Mn at the Σ27 (115)[1-10] symmetric tilt grain boundary in fcc Cu, substituting for Cu, 3.01 solute atoms per nm² by PBEsol + Landauer transport (remark: the same calculation in r2SCAN missed its lab check on pure metals' clean boundaries; may depend on the cell's size; what a magnetic solute adds depends strongly on the functional; may not be converged; the boundary changed form in its last relaxation) -> specific resistance of one spin channel alone (spin up) 0.282 fΩ m², specific resistance of one spin channel alone (spin down) 0.639 fΩ m²
CsCl-type RuAl Σ3 (112)[1-10] symmetric tilt boundary with Mn replacing Al, 4.59 solute atoms per nm² by LDA + Landauer transport (remark: the same calculation in r2SCAN missed its lab check on pure metals' clean boundaries; what a magnetic solute adds depends strongly on the functional; may not be converged) -> specific resistance of one spin channel alone (spin up) 2.97 fΩ m², specific resistance of one spin channel alone (spin down) 1.94 fΩ m²
Co at the (10-11)[1-210] symmetric tilt grain boundary in hcp Ru, substituting for Ru, 2.53 solute atoms per nm² by LDA + Landauer transport (remark: the same calculation in r2SCAN missed its lab check on pure metals' clean boundaries; what a magnetic solute adds depends strongly on the functional; the functionals differ on the solute's moment; may not be converged; its magnetic state is unsure) -> specific resistance of one spin channel alone (spin up) 0.633 fΩ m², specific resistance of one spin channel alone (spin down) 0.633 fΩ m²